Simulation summary

compound	case	method	remark	nonlocal dispersion component of E_ads [eV]
HF adsorbed on bare rutile TiO2(110)	coverage 0.87 per nm², reacted: split into F (on Ti) and H (on O), 1 F-H bond opened	r2SCAN+rVV10	-	-0.12
GeH4 adsorbed on bare RuAl(110)	coverage 1.00 per nm², reacted: split into GeH2 (on Ru) and 2 × H (on Ru), 2 Ge-H bonds opened	r2SCAN+rVV10	-	-0.28
Cl2(ads) on clean Rh(111)	coverage 1.01 per nm², reacted: split into 2 × Cl (on Rh), 1 Cl-Cl bond opened	r2SCAN+rVV10	-	-0.38
SiMe3(NEt2) adsorbed on bare monoclinic WO3(001)	coverage 0.92 per nm², intact	r2SCAN+rVV10	the gap nearly closes, so it's sensitive to the cell and method; at best metastable, as a reacted form is lower in r2SCAN+rVV10	-0.49
SiH4(ads) on clean Ni(100)	coverage 1.04 per nm², reacted: split into SiH (on Ni) and 3 × H (on Ni), 3 Si-H bonds opened	r2SCAN+rVV10	-	-0.31
Cl2(ads) on clean Ti(0001)	coverage 0.84 per nm², reacted: split into 2 × Cl (on Ti), 1 Cl-Cl bond opened	r2SCAN+rVV10	the slab's magnetism is unchecked; the slab's magnetism is probably much exaggerated	-0.27
Zn(C2H5)2 adsorbate on the bare Ir(111) surface	coverage 0.98 per nm², reacted: split into ZnC2H5 (on Ir) and C2H5 (on Ir), 1 Zn-C bond opened	r2SCAN+rVV10	-	-0.64
F2-adsorbed hydroxylated α-Al2O3 (0001) surface, 15.3 bridging OH groups/nm²	coverage 0.73 per nm², reacted: split into F (on O) and HF (with H from the surface, unbound), 1 F-F bond opened	r2SCAN+rVV10	-	-0.13
atomic F adsorbed on diamond(100)-(2×1), with one H on each dimer atom	coverage 0.99 per nm², reacted: HF (with H from the surface, unbound)	r2SCAN+rVV10	-	-0.05
F2/cubic TaN(100) adsorption system (bare surface, distorted)	coverage 0.65 per nm², reacted: split into 2 × F (on Ta), 1 F-F bond opened	r2SCAN+rVV10	the thin slab distorts; the surface is metastable, as it has a lower form	-0.12
GaCl3(ads) on clean Mo(110)	coverage 0.89 per nm², reacted: split into Ga (on Mo) and 3 × Cl (on Mo), 3 Ga-Cl bonds opened	r2SCAN+rVV10	-	-0.67
F2 adsorbed on bare Si0.5Ge0.5(100), with buckled dimers (p(2×2))	coverage 0.82 per nm², reacted: split into 2 × F (on Si), 1 F-F bond opened	r2SCAN+rVV10	one random arrangement of the alloy	-0.07